Simulation summary

crystal, space group, theory, result
tetragonal C6Ca2Y, I4/mmm, DFT (r2SCAN), E_f -0.20 eV atom⁻¹
tetragonal DyMg2Rh3, P4/mmm, DFT (r2SCAN), B_0 123 GPa